Na2InCO7P (P21/m) | r²SCAN | electron DOS effective mass 0.64 m0 | effective density of states in the conduction band at 300 K 1.3e+19 cm⁻³ | energy separation between the two lowest conduction bands 1.24 eV | valence-band hole effective mass 27 m0 | density of states effective mass of holes 23 m0 | valence-band effective DOS at 300 K 2.8e+21 cm⁻³
C5H5N5O (P21/c) | r2SCAN+rVV10 | electron DOS effective mass 4.7 m0 | effective density of states in the conduction band at 300 K 2.6e+20 cm⁻³ | energy separation between the two lowest conduction bands 0.00 eV | valence-band hole effective mass 4.1 m0 | density of states effective mass of holes 5.1 m0 | valence-band effective DOS at 300 K 2.9e+20 cm⁻³
BiMgBaH (P3m1) | r2SCAN+rVV10 | electron DOS effective mass 0.34 m0 | effective density of states in the conduction band at 300 K 5e+18 cm⁻³ | energy separation between the two lowest conduction bands 1.45 eV | valence-band hole effective mass 0.71 m0 | density of states effective mass of holes 0.81 m0 | valence-band effective DOS at 300 K 1.8e+19 cm⁻³
MgNb4VO12 (P1) | r2SCAN+U | electron DOS effective mass 2.2 m0 | effective density of states in the conduction band at 300 K 8.1e+19 cm⁻³ | CB1–CB2 separation within the CBM spin channel 0.48 eV | valence-band hole effective mass 22 m0 | density of states effective mass of holes 11 m0 | valence-band effective DOS at 300 K 9.2e+20 cm⁻³
FeAs4 (C2221) | r²SCAN | electron DOS effective mass 2.0 m0 | effective density of states in the conduction band at 300 K 7e+19 cm⁻³ | energy separation between the two lowest conduction bands 0.07 eV | valence-band hole effective mass 1.5 m0 | density of states effective mass of holes 2.9 m0 | valence-band effective DOS at 300 K 1.2e+20 cm⁻³
PtZnF6 (P-31c) | r²SCAN | electron DOS effective mass 4.2 m0 | effective density of states in the conduction band at 300 K 2.2e+20 cm⁻³ | energy separation between the two lowest conduction bands 0.08 eV | valence-band hole effective mass 7.0 m0 | density of states effective mass of holes 17 m0 | valence-band effective DOS at 300 K 1.7e+21 cm⁻³
Ce2OBr3 (C2/m) | r2SCAN+rVV10 | electron DOS effective mass 18 m0 | effective density of states in the conduction band at 300 K 1.9e+21 cm⁻³ | CB1–CB2 separation within the CBM spin channel 0.01 eV | separation between the spin-up and spin-down conduction band minima 0.22 eV | valence-band hole effective mass 6.8 m0 | density of states effective mass of holes 5.7 m0
MnZn2N3 (Cmc21) | r²SCAN | electron DOS effective mass 2.7 m0 | effective density of states in the conduction band at 300 K 1.1e+20 cm⁻³ | CB1–CB2 separation within the CBM spin channel 0.17 eV | valence-band hole effective mass 2.2 m0 | density of states effective mass of holes 3.6 m0 | valence-band effective DOS at 300 K 1.7e+20 cm⁻³
AgCuCdCl4 (Imma) | r²SCAN | electron DOS effective mass 0.33 m0 | effective density of states in the conduction band at 300 K 4.8e+18 cm⁻³ | energy separation between the two lowest conduction bands 1.39 eV | valence-band hole effective mass 4.3 m0 | density of states effective mass of holes 8.7 m0 | valence-band effective DOS at 300 K 6.5e+20 cm⁻³
Sr2CaSb2 (P-3m1) | r2SCAN+rVV10 | electron DOS effective mass 0.66 m0 | effective density of states in the conduction band at 300 K 1.4e+19 cm⁻³ | energy separation between the two lowest conduction bands 1.04 eV | valence-band hole effective mass 0.36 m0 | density of states effective mass of holes 0.57 m0 | valence-band effective DOS at 300 K 1.1e+19 cm⁻³
RaC2O4·H2O (C2/m) | r²SCAN | electron DOS effective mass 2.6 m0 | effective density of states in the conduction band at 300 K 1.1e+20 cm⁻³ | energy separation between the two lowest conduction bands 0.37 eV | valence-band hole effective mass 3.5 m0 | density of states effective mass of holes 8.6 m0 | valence-band effective DOS at 300 K 6.3e+20 cm⁻³
C10H10BrClN2OS (P-1) | r2SCAN+rVV10 | electron DOS effective mass 2.5 m0 | effective density of states in the conduction band at 300 K 9.6e+19 cm⁻³ | energy separation between the two lowest conduction bands 0.00 eV | valence-band hole effective mass 6.9 m0 | density of states effective mass of holes 4.6 m0 | valence-band effective DOS at 300 K 2.5e+20 cm⁻³
CsRb2Mg2Cl7 (I4/mmm) | r2SCAN+rVV10 | electron DOS effective mass 0.44 m0 | effective density of states in the conduction band at 300 K 7.4e+18 cm⁻³ | energy separation between the two lowest conduction bands 0.61 eV | valence-band hole effective mass 4.9 m0 | density of states effective mass of holes 7.0 m0 | valence-band effective DOS at 300 K 4.7e+20 cm⁻³
Bi2CaO4 (R3m) | r²SCAN | electron DOS effective mass 0.67 m0 | effective density of states in the conduction band at 300 K 1.4e+19 cm⁻³ | energy separation between the two lowest conduction bands 0.90 eV | valence-band hole effective mass 2.5 m0 | density of states effective mass of holes 8.5 m0 | valence-band effective DOS at 300 K 6.2e+20 cm⁻³
GaInZnTeS3 (P1) | r2SCAN+rVV10 | electron DOS effective mass 0.22 m0 | effective density of states in the conduction band at 300 K 2.6e+18 cm⁻³ | energy separation between the two lowest conduction bands 1.15 eV | valence-band hole effective mass 0.87 m0 | density of states effective mass of holes 2.0 m0 | valence-band effective DOS at 300 K 7.3e+19 cm⁻³
MgH2Se2O8 (P21/c) | r²SCAN | electron DOS effective mass 0.62 m0 | effective density of states in the conduction band at 300 K 1.2e+19 cm⁻³ | energy separation between the two lowest conduction bands 1.14 eV | valence-band hole effective mass 4.2 m0 | density of states effective mass of holes 4.6 m0 | valence-band effective DOS at 300 K 2.5e+20 cm⁻³
C12H20CoN10O6 (P-1) | r2SCAN+rVV10 | electron DOS effective mass 8.4 m0 | effective density of states in the conduction band at 300 K 6.1e+20 cm⁻³ | CB1–CB2 separation within the CBM spin channel 0.16 eV | separation between the spin-up and spin-down conduction band minima 0.24 eV | density of states effective mass of holes 15 m0 | valence-band effective DOS at 300 K 1.5e+21 cm⁻³
CuCaN (Cmcm) | r²SCAN | electron DOS effective mass 1.9 m0 | effective density of states in the conduction band at 300 K 6.8e+19 cm⁻³ | energy separation between the two lowest conduction bands 0.50 eV | valence-band hole effective mass 1.0 m0 | density of states effective mass of holes 2.2 m0 | valence-band effective DOS at 300 K 8.3e+19 cm⁻³
MgHgF6 (R-3) | r²SCAN | electron DOS effective mass 13 m0 | effective density of states in the conduction band at 300 K 1.2e+21 cm⁻³ | CB1–CB2 separation within the CBM spin channel 0.01 eV | separation between the spin-up and spin-down conduction band minima 4.46 eV | valence-band hole effective mass 16 m0 | density of states effective mass of holes 14 m0
(NH4)2CO3·H2O (Pnma) | r2SCAN+rVV10 | electron DOS effective mass 0.63 m0 | effective density of states in the conduction band at 300 K 1.2e+19 cm⁻³ | energy separation between the two lowest conduction bands 0.85 eV | valence-band hole effective mass 21 m0 | density of states effective mass of holes 21 m0 | valence-band effective DOS at 300 K 2.3e+21 cm⁻³
Rb2AuAsS4 (P21/m) | r2SCAN+rVV10 | electron DOS effective mass 0.57 m0 | effective density of states in the conduction band at 300 K 1.1e+19 cm⁻³ | energy separation between the two lowest conduction bands 0.85 eV | valence-band hole effective mass 1.2 m0 | density of states effective mass of holes 2.1 m0 | valence-band effective DOS at 300 K 7.9e+19 cm⁻³
NpCe2Cs3Te6 (C2/m) | r2SCAN+rVV10 | electron DOS effective mass 14 m0 | effective density of states in the conduction band at 300 K 1.3e+21 cm⁻³ | CB1–CB2 separation within the CBM spin channel 0.00 eV | density of states effective mass of holes 14 m0 | valence-band effective DOS at 300 K 1.3e+21 cm⁻³ | ΔE to next VB (same spin) 0.00 eV
C3H12BN (P21/c) | r2SCAN+rVV10 | electron DOS effective mass 2.2 m0 | effective density of states in the conduction band at 300 K 8e+19 cm⁻³ | energy separation between the two lowest conduction bands 0.06 eV | valence-band hole effective mass 13 m0 | density of states effective mass of holes 12 m0 | valence-band effective DOS at 300 K 1e+21 cm⁻³
C4H3KN2O2S (P2/c) | r2SCAN+rVV10 | electron DOS effective mass 9.0 m0 | effective density of states in the conduction band at 300 K 6.7e+20 cm⁻³ | energy separation between the two lowest conduction bands 0.00 eV | valence-band hole effective mass 5.1 m0 | density of states effective mass of holes 6.0 m0 | valence-band effective DOS at 300 K 3.7e+20 cm⁻³